ordered Ag₂CdSn₀.₅Ge₀.₅S₄ (space group No. 6) by hybrid DFT (HSE06) => excess enthalpy over a mechanical mixture of Pmn21 Ag₂CdGeS₄ and Pmn21 Ag₂CdSnS₄ 2.212 meV per atom